DFT results

trigonal Co₃Si₅P in P3̄m1 (compare: mixture) was studied in GGA-PBEsol, where its volume V from the PBE functional revised for solids (PBEsol) equals 12.46 A^3/atom and its PBEsol formation energy equals -0.562 eV atom⁻¹.